HSE gives the germanium-vacancy pair (GeAl–VAl) in wurtzite aluminum nitride (P63mc, hexagonal) (charge +1, spin 3/2, about Cs symmetry, nucleus: Al with 4 N at 1.87 to 1.88 Å, 1.88 Å from the atom with the most spin, mean of 2 alike) (remark: the sign means little, as η is near 1) a ²⁷Al quadrupolar coupling constant of -2.76 MHz and an asymmetry parameter of the electric-field-gradient (EFG) tensor of 0.94.